Simulation summary

| formula | symmetry | system | method | remark | result |
|---|---|---|---|---|---|
| β-Ga2O3 | C2/m | vacancy of Ga, charge +1, spin 1, on the Ga site with 4 O at a mean 1.84 Å, about C1 symmetry, nucleus: Ga with 6 O at 1.91 to 2.17 Å, 4.48 Å from the atom with the most spin | PBEsol on HSE06 geometries | a lower, rearranged state exists; the state is in doubt; the isotropic part lacks core polarization | isotropic hyperfine parameter a(⁶⁹Ga) -10.3 MHz; Ga-69 dipolar hyperfine constant A$_{dip}$ (A∥ = A$_{iso}$ + 2A_dip) 0.77 MHz |
| zinc-blende BN | - | Mg at the B position | DD-RSH-CAM | this method missed its lab check on levels | luminescence band width at 300 K for capture of an electron by the defect with charge 0 0.64 eV |
| I-loss channel forming CFI⁻ in DEA to gaseous CFI$_{2}$ | - | - | PBE0-D3(BJ)//ωB97X-D3(BJ) | not checked against measurements | reaction threshold energy from thermochemistry at 0 K -0.01 eV |
| (CH3)3SiCl adsorbed on bare Ru(0001) | - | coverage 0.99 per nm², intact | RPA@PBEsol//r2SCAN+rVV10 | not checked against measurements; at best metastable, as a reacted form is lower in r2SCAN+rVV10 | ΔE$_{ads}$ (negative means binding) -0.52 eV |
| cubic In$_{2}$O$_{3}$ | - | O self-interstitial, charge 0, atom: O with 1 O at 1.50 Å and 2 In at 2.09 to 2.16 Å, part of the defect | r2SCAN ΔSCF | such values missed their lab check | O 1s binding energy shift with respect to the pristine bulk 1.68 eV; O 1s BE shift due to initial-state effects, relative to the perfect lattice 1.16 eV; ΔE$_{B}$(O 1s) due to final-state effects (vs. the pristine host) 0.52 eV |
| monoclinic Hf$_{0.5}$Zr$_{0.5}$O$_{2}$, space group P21/c, doped with cobalt (3.12% of cation sites) and containing 1.56% compensating oxygen vacancies | - | stress-free, one quasi-random Zr16Hf15CoO63 cell | r2SCAN | not checked against measurements | min(a$_{pc}$, b$_{pc}$, c$_{pc}$) 5.138 Å; middle pseudocubic lattice parameter 5.193 Å; maximum pseudocubic lattice parameter 5.313 Å |
| reduced-density amorphous InGaZnO$_{4}$ (ρ = 5.53 g cm⁻³) | - | Ga atom (neighbours O at 1.80, 1.89 and 1.90 Å; H at 1.58 Å; nearest metal In at 3.05 Å; 1.58 Å from the defect) at an O vacancy holding one H (charge +1; as H on metal; the missing O was bonded to 1 In, 2 Ga and 1 Zn; nearest metals Ga at 1.7 Å, In at 2.5 Å, Ga at 2.6 Å, Zn at 2.7 Å and Ga at 3.4 Å) | r2SCAN | not checked against measurements; a learned potential made the glass; without the cell's charged background, about 0.2 eV higher per unit of positive charge; with the core hole its sign may differ | Ga 1s BE shift (initial state only) vs. mean Ga BE of the defect-free film -0.17 eV; initial-state chemical shift of the Ga 1s XPS binding energy from the same atom's defect-free value -0.06 eV |
| intact Si–O bond near the amorphous SiO$_{2}$/amorphous InGaZnO$_{4}$ interface | - | 0.1 Å into the amorphous InGaZnO4 from interface 2, total charge 0, reaction: Si-O + H2 → Si-H + H-O | HSE06 | one path at one site in one model; an end point may not be fully relaxed; more than one step, with one saddle converged; not checked against measurements | E$_{TS}$ relative to neutral site + H$_{2}$(g) 2.18 eV |
| interstitial Ge in amorphous Ta$_{36}$Si$_{14}$N$_{50}$ | - | relaxed from the largest voids, mean over sites | PBEsol on r2SCAN geometries | the same calculation in r2SCAN missed its lab check; a learned potential made the glass; the glass settled further at some sites; other atoms move most in some hops; single hops understate the barrier to diffusion | smallest single-jump activation barrier 1.33 eV; saddle-point energy of the lowest-barrier hop relative to bulk Ge 2.03 eV |
| a-InGaZnO (In:Ga:Zn = 5:1:3) | - | O atom (bonded to 3 In and 1 Zn; 3.64 Å from the defect) at interstitial H (charge -1; as a hydroxyl; nearest metals Zn at 2.4 Å, In at 2.5 Å, In at 2.6 Å, In at 2.9 Å and In at 3.1 Å) | HSE06 on r2SCAN geometries | such values missed their lab check; a learned potential made the glass; it may ionize in a larger cell; metals trap two of the electrons, and in HSE06 such forms are almost never as stable as charge +1; includes a lasting rearrangement of the glass; the sign means little, as η is near 1 | ¹⁷O quadrupole coupling constant (C_Q) -2.26 MHz |
| parallel bilayer of trigonal prismatic MoS$_{2}$ with metal over metal and anion over anion | - | at +2% biaxial strain, sites lettered from the bottom, anions in capitals | r2SCAN+rVV10 | not checked against measurements | energy relative to AbA BcB stacking 73.22 meV per unit cell; spacing of the atomic planes bounding the van der Waals gap 3.711 Å |
| a single Mg adatom on Ni(111) | - | - | RPBE | the same calculation in r2SCAN+rVV10 missed its lab check on metal adatoms | E$_{b}$ of the adatom relative to the free atom (negative = bound) -1.813 eV |
| V_O with added H near the a-HfO$_{2}$/a-In$_{3}$GaZn$_{2}$O$_{8}$ interface | - | 1.2 Å into the amorphous In3GaZn2O8 from interface 1 | HSE06 | one site in one model; shallow levels aren't counted; the passivant doesn't stay bonded at the defect; a nearby site is lower; a lower state of another sort isn't counted; includes a wider rearrangement of the stack; its depth differs with its charge | stable defect charge at E$_{F}$ − E$_{V}$ = 0, with E$_{V}$ that of a-In$_{3}$GaZn$_{2}$O$_{8}$ 3 e; defect charge state with the Fermi level at the conduction band edge of amorphous In$_{3}$GaZn$_{2}$O$_{8}$ 1 e |
| unsupported (110) slab of rutile GeO$_{2}$ (space group P42/mnm) containing 4 cation layers | - | 2×1 cell, with 5 H2O taken up on each face per 36 Å² cell | r2SCAN+rVV10 | not checked against measurements | ⟨M–O⟩ bond length of 2-coordinated surface O atoms 1.84 Å; mean Bader charge q$_{B}$ of μ_2-O at the surface -1.28 e; ⟨M–O⟩ bond length of 3-coordinated surface O atoms 1.89 Å; mean Bader charge q$_{B}$ of μ_3-O at the surface -1.30 e; mean surface M–(μ_1-OH) distance 1.91 Å; mean QTAIM charge of surface OH with 1 nearest-neighbour cation -0.65 e |
| intermediate in the aqueous oxidation of the Si-Si bond of Si(SiH3)(CH3)(OH)-SiH3 (a cluster model of silicon with carbon) by H2O2 | - | 3 further explicit waters, etchant at 1 mol/L, multistep oxidation; at this point: adduct | B3LYP-D4/C-PCM | - | Si–Si(leaving group) distance 2.394 Å |
| aqueous cleavage of the Si-O bond of Si(OSi(OH)3)2(OH)-OSi(OH)3 (a cluster model of SiO2) by OH⁻ | - | 3 further explicit waters, etchant at 1 mol/L, associative path | r2SCAN-D4/SMD//B3LYP-D4 | this method missed its lab check | G$_{rel}$ of the reactant complex (RC) at 25 °C, with the infinitely separated reactants set to zero -56.9 kJ mol⁻¹; ΔG of the first intermediate (adduct) vs. separated reactants at 25 °C 12.1 kJ mol⁻¹; ΔG of the second intermediate vs. separated reactants (adduct, 25 °C) -3.6 kJ mol⁻¹; ΔG‡ for Si-O bond cleavage via TS3 measured from the separated reactants at 25 °C 13.7 kJ mol⁻¹; G(product complex) − G(separated reactants) at 25 °C -36.4 kJ mol⁻¹ |
| the gas-phase ion-pair formation e⁻ + GaF3(PMe3) → GaF3⁻ + PMe3⁺ + e⁻ | - | - | PBE0-D3(BJ)//ωB97X-D3(BJ) | not checked against measurements | reaction threshold energy from thermochemistry at 0 K 7.46 eV |
| atomic H adsorbed on Ir(111) precovered with 5.8 CO per nm² | - | 1.03 nm² cell | r2SCAN+rVV10//rev-vdW-DF2 | the same calculation in rev-vdW-DF2 missed its lab check on clean surfaces | ΔE$_{f}$ (vs. H$_{2}$(g)) -0.53 eV; ΔΔE_ads vs. clean surface (positive = weaker binding) 0.09 eV |
| wurtzite-structure AlN with 6.25% cation-site occupancy by hafnium and 2.08% charge-compensating metal-site vacancies | - | (0001) film at +1% biaxial strain, one quasi-random Al44Hf3N48 cell | r2SCAN+rVV10 | the same calculation in HSE06 missed its lab check | computed energy gap (counting any defect levels) 3.13 eV |
| splitting of chemisorbed Al(CH$_{3}$)ClI into adsorbed Al(CH$_{3}$)Cl and an iodine adatom on Al-terminated Al$_{3}$Ti(110) | - | - | rev-vdW-DF2 | - | length of the breaking Al-I bond in the transition state 3.17 Å; modulus of the imaginary harmonic frequency of the transition structure on a rigid slab 22 1/cm; total net Bader charge of the adsorbed species in the TS geometry -1.09 e; ZPE difference between transition state and initial state 0.00 eV |
| acac overlayer on the mixed Al/Co termination of CoAl(110) | - | 0.91 nm² cell, acac: acetylacetonate | rev-vdW-DF2 | the program warned about an electronic state | work function at a coverage of 2.2 per nm² 3.78 eV; Bader net charge per adsorbed species (mean) at 2.2/nm² -1.91 e |
| gallium- and scandium-doped Pca2_1 Hf$_{0.5}$Zr$_{0.5}$O$_{2}$ with the two dopants on 6.25% and 6.25% of the cation sites respectively and 3.12% of the O sites vacant for charge compensation | - | stress-free, one quasi-random Hf14Zr14Ga2Sc2O62 cell, uniform polarization reversal with oxygen crossing the cation planes, through Pbcm | LDA | the same calculation in r2SCAN+rVV10 missed its lab check; a more distorted form of the stress-free polar phase is lower; includes an atom's hop to another site; real films switch at far lower fields | intrinsic E$_{c}$ from the steepest slope of the path (forward) 15.3 MV/cm; homogeneous-switching coercive field from the path's steepest slope, backward 18.2 MV/cm |
| CoSi$_{2}$ | Fm-3m, no. 225 | freestanding 1.84 nm thick membrane with (111) surface orientation, made, 18 atomic layers, both faces Si-terminated and cut 0.77 Å above the next Co layer, with 8.2 H atoms/nm² adsorbed in an ordered layer on the top face, 300 K, current along [10-1] | r2SCAN | not checked against measurements | ballistic Landauer conductance per unit width at μ − E$_{F}$ = -0.2 eV 17.5 G₀/nm; ballistic Landauer conductance per unit width at μ − E$_{F}$ = -0.1 eV 16.4 G₀/nm; ballistic Landauer conductance per unit width at μ − E$_{F}$ = +0.1 eV 15.3 G₀/nm; ballistic Landauer conductance per unit width at μ − E$_{F}$ = +0.2 eV 14.3 G₀/nm |
| tetragonal (P42/nmc) HfO2 with Ba on 3.12% of the cation sites and compensating vacancies on 1.56% of the O sites | - | clamped to the polar phase's (111) plane at -3% biaxial strain, in its own lowest orientation, one quasi-random Hf31BaO63 cell | r2SCAN+rVV10 | this method missed its lab check; the tetragonal cell is distorted, and is tetragonal only on average | average low-frequency dielectric constant at constant strain 25.1; out-of-plane static permittivity at fixed strain, fourfold axis about 55° from the film normal 29.1; smallest eigenvalue of the static ε$_{r}$ tensor at zero strain change 19.6; intermediate principal value of the clamped static dielectric tensor 26.1; largest principal static dielectric constant at fixed strain 29.6 |
| α-quartz SiO2 | P3221 | As on Si's site next to interstitial H, net spin 0 μB at charge 0 and 1 μB at charge -1 | DD-r2SCAN | it has rearranged away from the named sites; one charge is never the lowest (negative U); such values missed their lab check | vertical optical transition energy for electron ionization at q = -1 4.68 eV; vertical optical emission energy, defect to valence band, charge -1 before capture 5.90 eV |
| an interstitial O2 molecule in amorphous In-Ga-Zn oxide (In:Ga:Zn = 1:4:1) | - | at a site beside a void where it rests at charge 0 as a triplet O2 molecule, with O bonded to no metal, and O bonded to In at 2.62 Å | HSE06 | a learned potential made the glass; not checked against measurements, and a related check on crystals missed; one site in one model; includes a lasting rearrangement of the glass | transition level (2−/0) below E$_{c}$ 1.06 eV; acceptor level (1−/0) below E$_{c}$ 1.28 eV |
| dicobalt hexacarbonyl tert-butylacetylene adsorbed on hydroxylated α-Al2O3(0001), with 15.3 bridging OH per nm² | - | coverage 0.73 per nm², intact | ωB97M-V//r2SCAN+rVV10 | not checked against measurements | ΔE$_{ads}$ (negative means binding) -1.09 eV |
| gas-phase reaction ReF3 → ReF2 + F | - | - | ωB97M-V//PBE0-D3(BJ) | - | bond strength as the dissociation enthalpy at T = 298 K 447.4 kJ mol⁻¹; Gibbs free energy change of the reaction at 298 K and 1 bar 409 kJ mol⁻¹; Gibbs free energy change of the reaction at 500 K and 1 bar 382 kJ mol⁻¹; Gibbs free energy change of the reaction at 700 K and 1 bar 356 kJ mol⁻¹ |
| monoclinic ZrO$_{2}$ | - | Cl at the O position complexed with an O vacancy, charge -2, spin 1/2, on the O site with 4 Zr at a mean 2.21 Å and the O site with 3 Zr at a mean 2.09 Å, about C1 symmetry, nucleus: Zr with 5 O at 2.13 to 2.45 Å and 1 Cl at 2.41 Å, 3.19 Å from the atom with the most spin | DD-PBE0 on HSE06 geometries | hardly checked against measurements for such a metal; much of the isotropic part may be the PAW potential's error; the isotropic part is numerically unsure by about 3 MHz; the orbital term is left out, and may be large; the isotropic part lacks core polarization | isotropic component of the ⁹¹Zr hyperfine tensor -0.35 MHz |
| amorphous gallium-zinc oxide (1:5 Ga:Zn) | - | O atom (neighbours Zn at 1.81 Å (which has 3 O), Zn at 1.98 Å (4 O), Zn at 2.01 Å (4 O); 3.54 Å from the defect) at interstitial H (charge -1; as H on metal; nearest metals Zn at 1.6 Å, Zn at 1.8 Å, Zn at 2.6 Å, Ga at 2.9 Å and Zn at 3.2 Å) | LAK ΔSCF on r2SCAN geometries | not checked against measurements; a learned potential made the glass; usually not the lowest form at this charge; without the cell's charged background, about 0.2 eV higher per unit of positive charge | O 1s XPS binding energy shift vs. the mean over O atoms in the defect-free film -0.30 eV |
| clean (010)-oriented NiSi surface (Pnma convention, b shorter than a and c) | - | surface Si atom (bonded to 4 Ni and Si, and to Ta of the adsorbate; level with the adsorbate-free surface's top heavy atom) beside reacted TaCl5 (split into Cl3Ta (on Ni and Si) and 2 × Cl (on Si)), coverage 0.89 per nm² | r2SCAN on r2SCAN+rVV10 geometries | the thin slab distorts; the surface is metastable, as it has a lower form; other products may be lower | ground-state partial charge on Si from Bader analysis 0.21 e; Bader atomic charge q(Si) in the core-hole final state, hole charge counted -0.53 e |
| gas-phase dissociation AlCl2(dmae)⁺ → AlCl(dmae)⁺ + Cl | - | dmae: 2-dimethylaminoethoxo | ωB97M-V//ωB97X-D3(BJ) | not checked against measurements | dissociation energy (T = 0 K) 1.67 eV |